DFT results

a regular O atom near the interface of amorphous HfO2 on amorphous InGaZnO4, 0.7 Å into the amorphous HfO2 from interface 2, total charge +1, reaction: O-H → H on another O, sought towards the channel's middle by r2SCAN + harmonic transition-state theory (remark: one path at one site in one model; only H's modes are counted; no tunnelling; not checked against measurements) → kinetic isotope effect on the reverse rate constant, k_H/k_D, at 125 °C 3.9, kinetic isotope effect on the reverse rate constant, k_H/k_D, at 400 °C 2.4